Calculated properties

Q: What does DD-PBE0 on r²SCAN geometries give for an extra Na atom in silicon-rich hydrogenated amorphous silicon nitride (SiN:H) with 13% H (mean over cells' lowest sites) (remark: not checked against measurements; the glass is a bond-switching model; charge or spin leaves the guest in some cells)?
A: The transition level ε(+/0) measured from the VBM is 2.81 eV.

Q: What does r²SCAN on r²SCAN+rVV10 geometries give for a surface O atom (bonded to H and Al, and to Si of the adsorbate; level with the adsorbate-free surface's top heavy atom) beside intact adsorbed Si(nPr)Cl3 on amorphous Al2O3 surface with OH at an areal density of 7.2 nm⁻² (θ = 0.90 nm⁻²) (remark: one small patch, and a learned potential made the glass; the surface is metastable, as it has a lower form; at best metastable, as a reacted form is lower; a bond of the surface opens)?
A: The ground-state partial charge on O from Bader analysis is -1.49 e and the atoms-in-molecules (AIM) charge on O with the core vacancy present and its charge counted is -0.99 e.

Task: estimate the harmonic transition-state theory on rev-vdW-DF2 result for the reaction NbH2Cp2* → NbH2(Cp)* + (Cp)* on Si-terminated NbSi2(10-12) (remark: this method missed its lab check on barriers; the surface itself rearranges; a much lower path may exist; the saddle is mainly another motion than the bond's breaking).
Answer: common logarithm of the rate constant of the back reaction in s⁻¹ per site, at 300 °C and unit coverages -12.0

Task: estimate the LDA result for the AbA CaC AcA CaC AbA polytype of 5-layer MoS2 (stacking written from the bottom layer up, anion sites capitalized) (remark: not checked against measurements).
Answer: interlayer gap d between layers 1 and 2 from the bottom, measured between facing atomic planes 2.896 Å, interlayer gap d between layers 2 and 3 from the bottom, measured between facing atomic planes 2.929 Å, interlayer gap d between layers 3 and 4 from the bottom, measured between facing atomic planes 2.929 Å and interlayer gap d between layers 4 and 5 from the bottom, measured between facing atomic planes 2.896 Å

Q: What does r²SCAN ΔSCF on r²SCAN+rVV10 geometries give for a C atom (in C7H10Ru; bonded to 2 H and 2 C) of the adsorbed product of the step Si-H* + Ru(EtCp)(dmpd) → Si-Ru(EtCp)* + Hdmpd (dmpd = 2,4-dimethylpentadienyl) on Si(100)-(2×1), with one H on each dimer atom (coverage 0.85 per nm²) (remark: not checked against measurements; the product may have lower forms)?
A: The core-level C 1s binding-energy shift (relative to C bonded to 2 H and 2 C in gaseous Ru(EtCp)(dmpd)) is -0.29 eV, the initial-state part of the C 1s shift (relative to C bonded to 2 H and 2 C in gaseous Ru(EtCp)(dmpd)) is 0.96 eV and the final-state (screening) part of the C 1s shift (relative to C bonded to 2 H and 2 C in gaseous Ru(EtCp)(dmpd)) is -1.25 eV.

Q: What does RPBE//rev-vdW-DF2 give for CH2CCHC(CH2)O* → CH2CCHCCH2* + O* on Mo(111) (remark: not checked against measurements)?
A: The energy change of the surface reaction, each species adsorbed on its own is -0.46 eV.

Q: What does rev-vdW-DF2 give for a single As-for-Ru substitution 4.3 Å under the terminating Al plane of RuAl(100)?
A: The perpendicular height of arsenic measured from the outermost atoms of the clean surface is -4.48 Å, the As displacement from the ideal lattice site is 0.18 Å, the nearest As–Al separation is 2.66 Å, the nearest As–Ru separation is 2.69 Å, the net Bader charge of As is -0.93 e and the maximum host-atom displacement Δr_max is 0.17 Å.

Task: estimate the HSE06 result for Si on Hf's site next to a vacancy of O in monoclinic HfO2 in P21/c (charge -1, spin 1/2, on the O site with 3 Hf at a mean 2.08 Å, about C1 symmetry, nucleus: O with 1 Si at 1.70 Å and 2 Hf at 2.08 to 2.19 Å, 1.7 Å from the atom with the most spin).
Answer: spin-up minus spin-down p occupation in the atom's PAW sphere 0.025 electrons

Task: estimate the r2SCAN result for an O atom (bonded to 1 In and 3 Zn at 1.95 to 2.07 Å) in amorphous indium gallium zinc oxide with an atomic ratio of In:Ga:Zn = 1:3:6 (sample 1, generated by quenching, no defect introduced) (remark: such values missed their lab check; a learned potential made the glass).
Answer: ¹⁷O quadrupolar coupling constant C_Q -3.54 MHz and quadrupolar asymmetry parameter ηQ 0.27

Task: estimate the PBEsol on HSE06 geometries result for B on Si's site next to Ge on Si's site in alpha-quartz SiO2 in P3221 (charge 0, spin 1/2, about C1 symmetry, nucleus: Si with 4 O at 1.61 to 1.62 Å, 4.35 Å from the atom with the most spin) (remark: the isotropic part lacks core polarization).
Answer: isotropic HFCC of ²⁹Si 1.65 MHz and ²⁹Si anisotropic HFCC A_aniso (A∥ = A_iso + 2A_aniso) -0.14 MHz

Task: estimate the scalar-relativistic LDA result for an isolated pair of neutral Be and P atoms (lowest electronic state found, head-on collision, by centre-of-mass energy) (remark: not checked against measurements).
Answer: distance of closest approach r0 at E = 1000 eV 0.249 Å and distance of closest approach r0 at E = 3000 eV 0.1323 Å

Task: estimate the ωB97X-D3(BJ) result for the Al(C2H5)2(CH3)···Al(C2H5)(CH3)2 product complex formed by gas-phase ligand exchange between Al(C2H5)3 and Al(CH3)3 (calculated as a singlet).
Answer: aluminum–carbon distance of the longer bond formed during the reaction 2.12 Å and Mayer bond order of the longer Al-C bond formed in the reaction 0.60

Task: estimate the r²SCAN+rVV10 result for the reaction Si-C + NH3 → Si-NH2 + H-C of one molecule with one Si-C bond in amorphous SiBCN network in which 8% of the atoms are hydrogen (simulation cell Si28B24N54C8H10) (reactant complex at a single typical site: bond length 1.81 Å, Si under attack with 2 N and 2 C neighbors, departing C with 2 B and 2 Si neighbors at 81°, 104° and 132° to the bond) (remark: the glass is a bond-switching model).
Answer: Si–C distance (attacked atom to leaving atom) 1.81 Å, separation between the Si under attack and the incoming molecule's N 4.39 Å, interatomic distance between the reacting molecule's N and the migrating H 1.02 Å and d(C_leaving–H_transferred) 3.37 Å

Q: What does PBEsol give for rutile TiO2 with 2 Ti replaced by Al and 1 oxygen vacancy in a supercell of 8 formula units (lowest-energy arrangement identified, coherent (110) epitaxial film on RuO2, Cm, a ≤ b in the ideal rutile setting, single-domain constant-strain response at 0 K) (remark: the same calculation in r2SCAN+rVV10 missed its lab check; the cell is polar, so this may be a frozen ferroelectric's response; undoped rutile TiO2 comes out much too soft)?
A: The relative permittivity normal to the film between −1 and +1 MV/cm is 30.4, the induced polarization along the film normal at E = 1 MV/cm (stiffer bias polarity) is 2.51 μC cm⁻² and the stored energy density at an out-of-plane field of 1 MV/cm in the stiffer direction is 1.23 J/cm³.

Q: What does RPBE//rev-vdW-DF2 give for the reaction Al(N(CH3)2)F* → Al(N(CH3)2)* + F* on Al/Ni-terminated NiAl(110) (remark: this method puts whole depositions too far uphill)?
A: The energy change of the surface reaction, each species adsorbed on its own is 0.81 eV.

Q: What does r²SCAN ΔSCF give for an O atom (neighbours Ga at 1.81 Å (which has 4 O), In at 2.09 Å (5 O), Zn at 2.18 Å (5 O), In at 2.41 Å (5 O)) in low-density non-crystalline InGaZnO4 (mass density 4.75 g/cm³) (sample 8, generated by quenching, no defect introduced) (remark: not checked against measurements; a learned potential made the glass)?
A: The ΔEB(O 1s) with respect to the pristine-film O average is -0.06 eV.